Compound, Space group, System, Theory, Remark, Result
ordered CdS0.2Se0.6Te0.2, R3m, pressurized to 2 GPa, HSE06, -, a-axis lattice constant 4.309 Å; c 52.92 Å; theoretical density 5.613 g/cm3; mean nearest-neighbour (NN) spacing 2.613 Å; shortest bond length from Cd to its first coordination sphere 2.511 Å; longest center-to-vertex distance in the Cd coordination polyhedron 2.792 Å
Zn4YCd, P6/mmm, lattice fixed to that of MgYZn4, GGA-PBEsol, -, c-axis resistivity–mean free path product 9.041 10⁻¹⁶ Ω m²
RuTi3, Immm, +2% biaxial strain parallel to (001), GGA-PBEsol, -, computed band gap E_g 0.0 eV
NaLaSn2O6, R3, -, HSE12s, doubtful, cell volume per atom 13 Å3/atom